First-principles data

Task: estimate the RPBE result for Cl substituting for Ni at the coincidence interface of Si-terminated NiSi2(111) with O-terminated α-quartz SiO2(0001) (one solute atom per 0.88 nm², matched at 7:4 surface cells, rotated by 19.1°, SiO2 strained by 2.4% and 2.4%) (remark: not checked against measurements; an idealized interface, with no sites tried inside the SiO2; the partner has distorted; the solute relaxes over 1 Å off that site).
Answer: segregation energy from a substitutional site in bulk NiSi2 (negative if bound) (most stable site) -5.06 eV